1. amorphous WO3 with an OH density of 4.1 nm⁻², as a model of native W oxide, reaction O-H* + Ru(EtCp)2 → O-Ru(EtCp)* + EtCpH (Ru(EtCp)2 = bis(ethylcyclopentadienyl)ruthenium) at a full inhibitor layer of (dimethylamino)trimethylsilane (bound by SiMe3(NMe2) + H* → SiC3H9* + C2H7N; 2.7 per nm²), less one molecule per cell,, slab cell with a surface area of 1.46 nm²: optB88-vdW//r2SCAN+rVV10 (remark: not checked against measurements; one patch of a glass that a learned potential made) E(adsorbed products) − E(separated reactants) 1.45 eV, reaction energy including product desorption, relative to the separated reactants 1.48 eV
2. reaction Me-amd* → CH3NC(CH3)NCH2* + H* on Ru/Si-terminated CsCl-type RuSi(110), Me-amd: N,N'-dimethylacetamidinate: RPBE//rev-vdW-DF2 (remark: not checked against measurements) reaction energy with each species adsorbed separately 0.47 eV
3. surface reaction CHCO_ads → CHC_ads + O_ads on single-crystal Rh(111): optB88-vdW//rev-vdW-DF2 (remark: not checked against measurements) reaction energy with each species adsorbed separately 0.32 eV
4. splitting of surface-bound Ir(C2H4)2(acac) into Ir(C2H4)2* and acac* at Ir(111), acac: acetylacetonate: rev-vdW-DF2 (remark: this method puts whole depositions too far uphill) reaction energy with each species adsorbed separately -0.51 eV
5. bare W(110), reaction Mo(MeCp)(CO)2(NO) → Mo(MeCp)(CO)(NO)* + CO* (Mo(MeCp)(CO)2(NO) = dicarbonyl(methylcyclopentadienyl)(nitrosyl)molybdenum) at a full inhibitor layer of acetic acid (bound by AcOH → C2H3O2* + ½ H2; 7.4 per nm²), less one molecule per cell,, 1.48 nm² cell: rev-vdW-DF2//r2SCAN+rVV10 (remark: not checked against measurements; other bonds change too; the inhibitors move aside, over an unknown barrier) E(adsorbed products) − E(separated reactants) 0.14 eV
6. surface decomposition of SiBrCl* to SiBr* + Cl* on the Si termination of Mo3Si(110): rev-vdW-DF2 (remark: not checked against measurements) reaction energy with each species adsorbed separately 0.06 eV
7. CH3CH2C(O)CHCCHCHCH* + O* → CH3CHC(O)CHCCHCHCH* + OH* on Ru(0001): r2SCAN+rVV10//rev-vdW-DF2 (remark: not checked against measurements) reaction energy with each species adsorbed separately 0.13 eV
8. Si(100)-(2×1) with two H per dimer, one on each dimer atom, reaction Si-H* + Hf(NEtMe)4 → Si-NEtMe* + HfH(NEtMe)3 (Hf(NEtMe)4 = tetrakis(ethylmethylamido)hafnium), slab cell with a surface area of 1.18 nm²: HSE06-D3(BJ)//r2SCAN+rVV10 (remark: not checked against measurements) E(adsorbed products) − E(separated reactants) -0.70 eV, reaction energy including product desorption, relative to the separated reactants 0.31 eV, ΔE_des (gaseous product) 1.01 eV
9. bare Mo(110), reaction [C6H5N]H* + Mo(NMe2)4 → [C6H5N]Mo(NMe2)3* + HNMe2 (Mo(NMe2)4 = tetrakis(dimethylamido)molybdenum) at a full inhibitor layer of aniline (bound by aniline → C6H6N* + ½ H2; 2.6 per nm²), less one molecule per cell,, 1.54 nm² cell: rev-vdW-DF2//r2SCAN+rVV10 (remark: not checked against measurements) E(adsorbed products) − E(separated reactants) -0.79 eV, reaction energy including product desorption, relative to the separated reactants -0.60 eV
10. dissociation of adsorbed IrI into adsorbed Ir and adsorbed I on Al/Ir-terminated IrAl(110): r2SCAN+rVV10//rev-vdW-DF2 (remark: this method puts whole depositions too far uphill) reaction energy with each species adsorbed separately 0.14 eV
11. OH-terminated amorphous HfO2 (6.7 OH nm⁻²), reaction [C4H9S]* + Hf(NEtMe)4 → NEtMe* + [C4H9S]Hf(NEtMe)3 (Hf(NEtMe)4 = tetrakis(ethylmethylamido)hafnium) at a full inhibitor layer of butanethiol (bound by BuSH + OH* → C4H9S* + H2O; 3.3 per nm²), less one molecule per cell,, slab cell with a surface area of 1.19 nm²: rev-vdW-DF2//r2SCAN+rVV10 (remark: not checked against measurements; one patch of a glass that a learned potential made; the separated products may be too high) reaction energy including product desorption, relative to the separated reactants 1.27 eV
12. elementary step *Al(CH3CH(CH2)CH3)2Cl → *Al(CH3CH(CH2)CH3)2 + *Cl over the Al-terminated Al3Ta (110) facet: optB88-vdW//rev-vdW-DF2 (remark: this method puts whole depositions too far uphill; a pose with a barely broken bond is lower) reaction energy with each species adsorbed separately 0.36 eV
13. COH* dissociation into OH* and C* on the Si-terminated CoSi2(111) surface: RPBE//rev-vdW-DF2 (remark: not checked against measurements; the surface itself rearranges) reaction energy with each species adsorbed separately 0.08 eV
14. H* transfer to an acac ligand of Ni(acac)2* giving Ni(acac)* + Hacac* on Ni(111), Hacac: acetylacetone (enol), acac: acetylacetonate: RPBE//rev-vdW-DF2 (remark: this method puts whole depositions too far uphill) reaction energy with each species adsorbed separately -0.58 eV
15. cyclo[CH2CH2CH2CH2CH2CH2CHCH]* → cyclo[CH2CH2CH2CHCH2CH2CHCH]* + H* on Al-terminated θ-CuAl2(001): optB88-vdW//rev-vdW-DF2 (remark: not checked against measurements) reaction energy with each species adsorbed separately 0.46 eV
16. bare bixbyite In2O3(111), reaction HfCl4 → HfCl3* + Cl* (dissociative adsorption), 1.78 nm² cell: RPBE//r2SCAN+rVV10 (remark: not checked against measurements) reaction energy relative to the separated reactants, product at the best site found -1.54 eV